Simulation summary

Formula  Space group  Theory  g(EF) [per eV per atom]
In2MgPt8  Immm, no. 71  r2SCAN  0.73
AuInN2Zr4  P-6m2, no. 187  r2SCAN  0.41